First-principles data

At the MACE-MPA-0 (machine-learned potential) level, In3GaTe2S2 [F222] (at 1.5 GPa) shows a volume per atom of 27.9 Å^3/atom.